First-principles data

An O atom (bonded to 1 In and 2 Zn at 1.88 to 2.04 Å) in amorphous InGaZnO4 (cooled at 270 K/ps) (defect-free, quenched sample 2) was studied in LAK on r2SCAN geometries (remark: such values missed their lab check; a learned potential made the glass), where its C_Q(¹⁷O) equals 4.67 MHz.